Task: estimate the DFT (r2SCAN) result for Al$_{10}$MoNb [R-3, no. 148].
Answer: heat of formation -0.3 eV per atom

Q: What does DFT (PBEsol) give for Ag$_{3}$Pt [Pm-3m, no. 221]?
A: The heat of formation is 0.0 eV per atom.

Task: estimate the PET-OMAD-S+D3(BJ) (machine-learned potential) result for Sb4Se3Te3 [C2/m].
Answer: heat of formation -0.2 eV per atom

Q: What does MACE-MPA-0 (machine-learned potential) give for Nb$_{3}$TaLi$_{4}$O$_{12}$ [R3, no. 146]?
A: The heat of formation is -2.7 eV per atom.

Q: What does PET-OMat-S (machine-learned potential) give for Mg$_{3}$CaLiB$_{3}$N$_{6}$ [R-3m, no. 166]?
A: The heat of formation is -0.9 eV per atom.

Task: estimate the DFT (PBE) result for a sheet of Zr2S2TeSe (remark: doubtful: it includes the strain energy of another functional's geometry).
Answer: heat of formation -1.3 eV per atom

Experimentally, CdS (P63mc) has a formation enthalpy of -0.84 eV/atom (α (hexagonal), 298 K).
Q: What does DFT (PBE) give for hexagonal cadmium sulfide?
A: The heat of formation is -0.6 eV per atom.

Task: estimate the SevenNet-0 (machine-learned potential) result for Ga$_{2}$NP [R3m, no. 160].
Answer: heat of formation -0.1 eV per atom